Computed values

the gas-phase ligand exchange SnH3Cl + BH3 → SnH4 + BH2Cl; ωB97M-V//ωB97X-D3(BJ) (remark: not checked against measurements); enthalpy change from reactants to products at 298 K: -16.1 kJ mol⁻¹; ΔG$_{rxn}$ (100 °C, 1 bar): -15.6 kJ mol⁻¹; ΔG$_{rxn}$ (200 °C, 1 bar): -15.3 kJ mol⁻¹; ΔG$_{rxn}$ (300 °C, 1 bar): -15.0 kJ mol⁻¹; ΔG$_{rxn}$ (400 °C, 1 bar): -14.6 kJ mol⁻¹